PBEsol ΔSCF on r²SCAN+rVV10 geometries run on bare Cu(111) surface, I atom (bonded to 3 Cu of the surface) of adsorbed atomic I, adsorption density 1.14 nm⁻² (remark: its lab check passed, but had no case like this) finished: core-level I 3d5/2 binding energy (from the Fermi level, calibrated to one measured line) = 619.45 eV
r²SCAN ΔSCF on r²SCAN+rVV10 geometries run on dehydrated a-SiO2 (strained, exposed Si sites, 1.4 free OH nm⁻²), I atom (in HfI4; bonded to Hf; one of 3 alike) of reacted HfI4 (inserted into a surface Si-O bond), adsorption density 0.69 nm⁻² (remark: its lab check passed, but had no case like this; one small patch, and a learned potential made the glass; the surface is metastable, as it has a lower form; other products may be lower) finished: core-level I 3d5/2 binding energy (from the vacuum level of the adsorbate-free surface, calibrated to one measured line) = 625.30 eV
PBEsol ΔSCF on r²SCAN+rVV10 geometries run on bare α-Al2O3(0001), I atom (bonded to Si) of intact adsorbed SiH2I2, coverage 0.73 per nm² (remark: its lab check passed, but had no case like this; at best metastable, as a reacted form is lower) finished: core-level I 3d5/2 binding energy (from the vacuum level of the adsorbate-free surface, calibrated to one measured line) = 625.26 eV
RPBE ΔSCF on r²SCAN+rVV10 geometries run on bare RuAl(110), I atom (bonded to Si, and to 2 Ru and Al of the surface; one of 2 alike) of intact adsorbed SiI4, coverage 1.00 per nm² (remark: its lab check passed, but had no case like this; at best metastable, as a reacted form is lower) finished: core-level I 3d5/2 binding energy (from the Fermi level, calibrated to one measured line) = 619.90 eV
PBEsol ΔSCF on r²SCAN+rVV10 geometries run on (-111)-oriented monoclinic HfO2 after surface hydroxylation (2.3 × 10¹⁴ terminal and 2.3 × 10¹⁴ bridging OH groups/cm²), I atom (in HHfI2O; bonded to Hf, and to Hf of the surface; accepting an H bond from O) of the adsorbed product of the step O-HfI3* + H2O → O-HfI2(OH)* + HI (earlier: HfI4 binds at O-H and loses I as HI), adsorption density 0.76 nm⁻² (remark: its lab check passed, but had no case like this; the product may have lower forms) finished: core-level I 3d5/2 binding energy (from the vacuum level of the adsorbate-free surface, calibrated to one measured line) = 624.32 eV
PBEsol ΔSCF on r²SCAN+rVV10 geometries run on Ir(111)-(2×2) with 0.25 ML of O in fcc sites, I atom (bonded to 3 Ir of the surface) of reacted HfI4 (split into HfI3 (on Ir and O) and I (on Ir)), adsorption density 0.98 nm⁻² (remark: its lab check passed, but had no case like this; other products may be lower) finished: core-level I 3d5/2 binding energy (from the Fermi level, calibrated to one measured line) = 619.83 eV
PBEsol ΔSCF on r²SCAN+rVV10 geometries run on O-precovered Ru(0001) (0.25 ML, hcp sites, 2×2), I atom (bonded to Si) of intact adsorbed SiH2I2, adsorption density 0.99 nm⁻² (remark: its lab check passed, but had no case like this; at best metastable, as a reacted form is lower; a charge-transfer final state, so the main line may lie higher) finished: core-level I 3d5/2 binding energy (from the Fermi level, calibrated to one measured line) = 618.70 eV
PBEsol ΔSCF on r²SCAN+rVV10 geometries run on bare Si(100) slab with p(2×2) dimer buckling, I atom (in H2ISi; bonded to Si, and to Si of the surface) of reacted SiH2I2 (split into H2ISi (on Si) and I (on Si)), adsorption density 0.85 nm⁻² (remark: its lab check passed, but had no case like this; other products may be lower) finished: core-level I 3d5/2 binding energy (from the vacuum level of the adsorbate-free surface, calibrated to one measured line) = 625.70 eV